RbEuMnO<sub>3</sub> (Cmcm); r²SCAN+U shifted to the HSE06 gap; real refractive index (589 nm): 0.63
LaCe2O4I (P4/mmm); r²SCAN+U shifted to the HSE06 gap; ordinary index n<sub>o</sub> at 589 nm (E ⊥ c): 2.14; refractive index n<sub>c</sub> at 589 nm: 2.01
HgNbBr<sub>6</sub> (C2/m); r²SCAN+rVV10 shifted to the HSE06 gap; real refractive index (589 nm): 4.08
KBa4Cl10 (C2/m); r²SCAN+rVV10 shifted to the HSE06 gap; real refractive index (589 nm): 2.92
La2Co2O3Se2 (I4/mmm); r²SCAN shifted to the HSE06 gap; ordinary index n<sub>o</sub> at 589 nm (E ⊥ c): 2.42; refractive index n<sub>c</sub> at 589 nm: 2.31
GaTaBr<sub>6</sub> (C2/m); r²SCAN+rVV10 shifted to the HSE06 gap; real refractive index (589 nm): 1.99
Cs<sub>2</sub>Au<sub>2</sub>PaTe<sub>4</sub> (C2/m); r²SCAN+rVV10 shifted to the HSE06 gap; refractive index (589 nm, 40° from c): 2.60
C<sub>4</sub>H<sub>4</sub>N<sub>2</sub>NiO<sub>10</sub>V<sub>4</sub> (Cmcm); r²SCAN+rVV10 shifted to the HSE06 gap; real refractive index (589 nm): 2.51
Cs<sub>3</sub>NaOs<sub>2</sub>O<sub>9</sub> (P6<sub>3</sub>/mmc); r²SCAN shifted to the HSE06 gap; real refractive index (589 nm): 1.56
GaNpSn<sub>2</sub>Br<sub>8</sub> (P2/m); r²SCAN+rVV10 shifted to the HSE06 gap; refractive index n<sub>b</sub> at 589 nm: 2.21; refractive index (589 nm, 19° from c): 2.23; n(589 nm) at 20° from the a axis: 2.27
Ag<sub>5</sub>F<sub>7</sub> (P-1); r²SCAN shifted to the HSE06 gap; real refractive index (589 nm): 1.18
CeCl2F (C2/c); r²SCAN+U shifted to the HSE06 gap; refractive index n<sub>b</sub> at 589 nm: 1.69; refractive index (589 nm, 10° from c): 1.71; refractive index at 589 nm nearly normal to the bc plane: 1.76
Rb2CuFeCl6 (Fm-3m); r²SCAN+U shifted to the HSE06 gap; real refractive index (589 nm): 3.09
Cs<sub>2</sub>AgICl<sub>6</sub> (I4/mmm); r²SCAN+rVV10 shifted to the HSE06 gap; real refractive index (589 nm): 0.86
Ag<sub>2</sub>TcBr<sub>4</sub>F<sub>2</sub> (P-1); r²SCAN+rVV10 shifted to the HSE06 gap; 589 nm refractive index along an indicatrix axis inclined at 51° to b: 2.14; refractive index at 589 nm nearly normal to the bc plane: 2.53; refractive index (589 nm, 36° from c): 2.54
Na<sub>3</sub>GdF<sub>7</sub> (P1); r²SCAN shifted to the HSE06 gap; n(589 nm) at 38° from the a axis: 1.41; 589 nm refractive index along an indicatrix axis inclined at 39° to b: 1.44; principal refractive index at 589 nm (axis nearly normal to the ab plane): 2.58
Hf1 K2 Sn1 Te4 (P2/m); r²SCAN shifted to the HSE06 gap + spin-orbit coupling; real refractive index (589 nm): 2.69
SrSnO<sub>2</sub> (Pmmn); r²SCAN+rVV10 shifted to the HSE06 gap; real refractive index (589 nm): 2.09; 589 nm absorption coefficient due to k-conserving transitions: 31 per μm
KNaPt(CN)<sub>4</sub>·3H<sub>2</sub>O (Cc); r²SCAN+rVV10 shifted to the HSE06 gap; real refractive index (589 nm): 1.71
C30H40N2O2S4 (P-1); r²SCAN+rVV10 shifted to the HSE06 gap; real refractive index (589 nm): 1.22
Cu<sub>2</sub>NiBr<sub>8</sub> (P-1); r²SCAN+U+rVV10 shifted to the HSE06 gap; refractive index (589 nm, 33° from c): 2.03; 589 nm refractive index along an indicatrix axis inclined at 32° to b: 1.87; n(589 nm) at 29° from the a axis: 3.26
KNa<sub>2</sub>HgF<sub>8</sub> (P2/m); r²SCAN shifted to the HSE06 gap; n(589 nm) at 21° from the a axis: 1.68; refractive index n<sub>b</sub> at 589 nm: 1.80; refractive index (589 nm, 23° from c): 1.95
Rb2RhF8 (C2/m); r²SCAN shifted to the HSE06 gap; 589 nm refractive index along an indicatrix axis inclined at 3° to b: 1.55; n(589 nm) at 14° from the a axis: 1.62; refractive index (589 nm, 38° from c): 1.70
Cs<sub>2</sub>MnICl<sub>6</sub> (I4/mmm); r²SCAN+U+rVV10 shifted to the HSE06 gap; real refractive index (589 nm): 1.57; 589 nm absorption coefficient due to k-conserving transitions: 31 per μm
RuO(SO<sub>4</sub>) (C2/c); r²SCAN shifted to the HSE06 gap; real refractive index (589 nm): 3.62
RuOClF (Imm2); r²SCAN+rVV10 shifted to the HSE06 gap; real refractive index (589 nm): 4.59; birefringence at a wavelength of 589 nm: 7.220
C<sub>23</sub>H<sub>15</sub>NO (P-1); r²SCAN+rVV10 shifted to the HSE06 gap; real refractive index (589 nm): 2.87
TlAgTiF<sub>6</sub> (P3); r²SCAN shifted to the HSE06 gap; ordinary index n<sub>o</sub> at 589 nm (E ⊥ c): 1.73; refractive index n<sub>c</sub> at 589 nm: 1.70
MnV<sub>2</sub>O<sub>4</sub> (I4<sub>1</sub>/a); r²SCAN+U shifted to the HSE06 gap; ordinary index n<sub>o</sub> at 589 nm (E ⊥ c): 2.22; refractive index n<sub>c</sub> at 589 nm: 2.34
Cs<sub>2</sub>CuFeBr<sub>6</sub> (I4/mmm); r²SCAN+U+rVV10 shifted to the HSE06 gap; real refractive index (589 nm): 1.79
Rb(O<sub>2</sub>)F<sub>2</sub> (P-1); r²SCAN+rVV10 shifted to the HSE06 gap; real refractive index (589 nm): 2.52
AuBr2 (P-1); r²SCAN+rVV10 shifted to the HSE06 gap; real refractive index (589 nm): 2.33